Computed values

[TASK] O-vacancy defect near the SiO2–4H-SiC(11-20) interface, site in the amorphous SiO2 film, 2.0 Å off interface 1, CN = 2 (Si) (remark: one site in one model; shallow levels aren't counted; the defect moves or rebonds away from this site; a nearby site is lower; a lower state of another sort isn't counted): stable charge state q at E_F = E_V (4H-SiC) = 0.00 e, stable defect charge in the n-type limit (E_F = E_CBM) of 4H-SiC = -2 e